When an In atom (bonded to 4 O at 2.06 to 2.14 Å) in amorphous In-Zn-O with In:Zn = 5:1 (melt-quench model no. 5, without defects) is calculated with LAK on r2SCAN geometries (remark: such values missed their lab check, which had only other elements; a learned potential made the glass), the ¹¹⁵In quadrupolar coupling constant C_Q is 347 MHz.
We ran RPBE//rev-vdW-DF2 on CHCHC adspecies on the Al termination of NiAl(100) (remark: the same calculation in rev-vdW-DF2 missed its lab check) and found that its ΔE_f [CH4(g)/H2(g) reference] is 4.18 eV.
When the point defect Zn_Ge in argutite (germanium(IV) oxide) (net spin moment: 3 μB for charge +1, 2 μB for charge 0) is calculated with HISS, the total mass-weighted distortion ΔQ (+1/0) is 1.12 amu^½ Å and the max. atomic displacement, +1/0 is 0.06 Å.
When the etch step (*Ge)2SiCl2 + Cl(g) → (*Ge)SiCl3 + *Ge• (Cl• breaking the Si-Ge back bond, from the Si side; once the site has reacted with 1 Cl2) on Si0.5Ge0.5(100)-(2×1) slab with every dimer atom bonded to a single Cl (starting geometry around one Si atom: Si-Cl bonds of 2.03 and 2.09 Å, Si-Ge bonds of 2.37 and 2.43 Å, in a cell of 1.22 nm²) is calculated with r2SCAN+rVV10 (remark: includes the strain of a crowded layer; one random arrangement of the alloy; the path was followed in a higher electronic state; without the halogen atom's spin-orbit coupling), the zero-point correction to ΔE_r, infinitely separated reactants to product is 0.04 eV.
When N on O's site next to a vacancy of Al in θ-Al2O3 [C2/m] (charge -2, spin 1, on the Al site with 4 O at a mean 1.77 Å and the O site with 3 Al at a mean 1.83 Å, about Cs symmetry, nucleus: Al with 6 O at 1.81 to 2.08 Å, part of the defect, 6.33 Å from the atom with the most spin) is calculated with DD-PBE0 on HSE06 geometries, the quadrupole coupling constant C_Q(²⁷Al) is -11.9 MHz and the Voronoi atomic spin population ρ is 0.000 electrons.
We ran hybrid DFT (HSE06) on the Ca_Y-Al_Y associate in cubic yttrium sesquioxide [Ia-3] (charge 0, spin 1/2, on the Y site with 6 O at a mean 2.28 Å and the Y site with 6 O at a mean 2.28 Å, about C1 symmetry, nucleus: Y with 6 O at 2.23 to 2.38 Å, 2.28 Å from the atom with the most spin) (remark: a lower, rearranged state exists; the isotropic part lacks core polarization) and found that its A_iso(⁸⁹Y) is 6.79 MHz and its ⁸⁹Y uniaxial hyperfine constant (A∥ − a_iso)/2 is 0.09 MHz.
We ran r2SCAN molecular dynamics on the recoil ejection of GeF2 from the surface of pristine Ge(100) in the p(2×2) buckled-dimer reconstruction after an uptake of 6.3 HF nm⁻² (one run with GeF2 recoiling as a unit at an initial 3.928 eV along the outward normal, bound to the surface by 2 Ge–Ge bonds, its Ge starting 3.38 Å below the uppermost atom, 1.28 nm² supercell at 0 K) and found that its GeF2 height at 20.8 fs relative to its initial position is 0.530 Å, its GeF2 height at 43.3 fs relative to its initial position is 1.01 Å, its GeF2 height at 76.3 fs relative to its initial position is 1.51 Å, its GeF2 height at 142.3 fs relative to its initial position is 2.00 Å, its GeF2 height at 239.8 fs relative to its initial position is 2.51 Å and its GeF2 height at 314.8 fs relative to its initial position is 3.01 Å.
When the Va_As-B_Ga associate in zincblende gallium monoarsenide (net spin moment: 0 μB for charge +3, 1 μB for charge +2) is calculated with DD-r2SCAN (remark: one charge is never the lowest (negative U)), the total mass-weighted distortion ΔQ (+3/+2) is 4.94 amu^½ Å and the max. atomic displacement, +3/+2 is 0.38 Å.
When an O atom (bonded to 1 In and 2 Ga; 3.84 Å from the defect) at an O vacancy holding one H (charge -1; as H on metal; the missing O was bonded to 1 In and 2 Ga; nearest metals Ga at 1.5 Å, In at 1.6 Å, Ga at 2.3 Å, Ga at 3.3 Å and In at 3.4 Å) in amorphous In-Ga-O with In:Ga = 1:2 is calculated with LAK on r2SCAN geometries (remark: such values missed their lab check; a learned potential made the glass; metals trap two of the electrons, and in HSE06 such forms are almost never as stable as charge +1), the ¹⁷O C_Q is 6.07 MHz.
When an N dangling bond (backed by two Si) with added Cl near the interface of nitrided SiO2 on Si(001) (within non-crystalline SiO2, 2.0 Å from interface no. 2) is calculated with HISS (remark: one site in one model; shallow levels aren't counted; a lower structure may be missing), the most stable charge state over the full Si bandgap is 0.00 e.
We ran transition-state theory on r2SCAN+rVV10 on the reaction Te (adatom) + As (top layer) → Te (top layer) + As (adatom) (an adatom's exchange into the top layer) on clean GaAs(110) (1.35 nm² cell) (remark: not checked against measurements) and found that its log10 of the rate constant in s⁻¹ at 400 °C is 7.0, its log10 of the rate constant in s⁻¹ at 550 °C is 8.0 and its log10 of the rate constant in s⁻¹ at 700 °C is 8.8.
When the reaction O-H* + BH3 → O-BH2* + H2 (first ligand exchange) on α-cristobalite SiO2(101) with 4.9 single silanols per nm² (1.63 nm² cell) is calculated with rev-vdW-DF2//r2SCAN+rVV10 (remark: r2SCAN+rVV10 missed its lab check on barriers), the reaction barrier with respect to the adsorbed initial state is 0.80 eV, the transition state energy E_TS referenced to the non-interacting reactants is -0.07 eV and the reverse activation energy relative to the adsorbed products is 1.37 eV.